At the r2SCAN+U level, Ni6FeO7 in C2 shows an E_form of -1.25 eV atom⁻¹. According to r²SCAN, AuGeNbO5 in P3, trigonal has an E_form of -1.82 eV atom⁻¹. According to r²SCAN, ScNb3C3 in Pm-3m has an E_form of -0.50 eV atom⁻¹. According to r²SCAN, Nb2MoO6 in P-421m has an E_form of -2.56 eV atom⁻¹. At the r2SCAN+rVV10 level, NiSi2S5 in C2/m shows an E_form of -0.54 eV atom⁻¹. When SiO2 (P42/mnm) is measured, the formation enthalpy is -874.4 kJ/mol, or -3.0207 eV/atom (stishovite, 298 K). According to PBE0, stishovite (SiO2) in P4_2/mnm, tetragonal has an E_form of -2.76 eV atom⁻¹. According to r2SCAN+rVV10, TcClF3 in Pc, monoclinic has an E_form of -1.95 eV atom⁻¹. At the r²SCAN level, Al2WN4 in P63/mmc shows an E_form of -0.87 eV atom⁻¹. According to r²SCAN, BaSr2Fe4Ru2Ge6 in I4/mmm, tetragonal has an E_form of -0.34 eV atom⁻¹. At the r2SCAN+rVV10 level, Bi2TaO5 in P2/c, monoclinic shows an E_form of -2.10 eV atom⁻¹. At the r2SCAN+rVV10 level, Ga2MoSe6 in P1, triclinic shows an E_form of -0.52 eV atom⁻¹. According to r²SCAN, Sr2RuO5 in P4/mcc, tetragonal has an E_form of -2.05 eV atom⁻¹. According to r²SCAN, ScFe in R-3m, rhombohedral has an E_form of -0.09 eV atom⁻¹. According to r²SCAN, BaB3C2N in C2 has an E_form of -0.65 eV atom⁻¹. At the r2SCAN+U level, Cu2Au2TiO4 in P2_1/m, monoclinic shows an E_form of -1.39 eV atom⁻¹. At the r²SCAN level, IrAg in R-3m, rhombohedral shows an E_form of 0.20 eV atom⁻¹. According to r²SCAN, AlRhZrO5 in P2_1/c, monoclinic has an E_form of -2.67 eV atom⁻¹. At the r²SCAN level, tetragonal Mn2FeGa shows an E_form of -0.12 eV atom⁻¹. According to r2SCAN+U+rVV10, Fe2Si4O11 in P-1, triclinic has an E_form of -2.60 eV atom⁻¹. According to r2SCAN+U, SrCo2O4 in Pmmn (no spin) has an E_form of -1.83 eV atom⁻¹. According to r²SCAN, AgAlTi2O6 in C2/m, monoclinic has an E_form of -2.82 eV atom⁻¹. At the r2SCAN+rVV10 level, Na2AuInAs2 in P2_1/m, monoclinic shows an E_form of -0.41 eV atom⁻¹. At the r2SCAN+rVV10 level, ScVAsSe2 in P2/m, monoclinic shows an E_form of -1.27 eV atom⁻¹. According to r²SCAN, TaNbSi2N6 in P3m1 has an E_form of -1.03 eV atom⁻¹.